Calculated properties

Task: estimate the HSE06 hybrid DFT result for YCuAs2 (space group C2/m, No. 12).
Answer: electronic density of states near the Fermi level (within about 0.4 eV) 0.140 states/eV per atom

Task: estimate the BEEF-vdW result for a neutral V_Nb center in Sr2CaNbO6 (space group P21/c, No. 14) (40-atom supercell, referenced to the pure elements) (remark: doubtful: it includes the strain energy of another functional's geometry).
Answer: defect formation energy 11.51 eV

Task: estimate the r2SCAN meta-GGA result for plutonium diantimonide(110) surface (space group Cmce, No. 64) (t_film = 8.6 Å).
Answer: magnetization M 1.77 μ_B/atom

Task: estimate the SevenNet-0 (machine-learned potential) result for HoTlSe2 (space group R-3m, No. 166).
Answer: mean atomic volume 29.3 A^3/atom

Q: What does DFT (PBEsol) give for a Hf_Ti center in A15 Ti3Au (1/24 substitution)?
A: The electronic density of states near the Fermi level (within about 0.4 eV) is 1.080 states/eV per atom.

Task: estimate the TPSS result for a Ga_Sb center in Pd2InSb (space group P-6m2, No. 187) (1/8 substitution) (remark: doubtful: it includes the strain energy of another functional's geometry).
Answer: substitution energy E_sub 0.04 eV

Q: What does SOGGA give for NiAl4(110) surface (space group I4/mmm, No. 139) (t_film = 5.9 Å)?
A: The work function φ is 4.48 eV.

Task: estimate the DFT (PBEsol) result for a N_S center (next to 2 Mo and 1 Ta) in a sheet of TaMoS2Se2 (1/12 substitution) (remark: doubtful: the cell isn't fully relaxed).
Answer: electronic density of states near the Fermi level (within about 0.4 eV) 0.540 states/eV per atom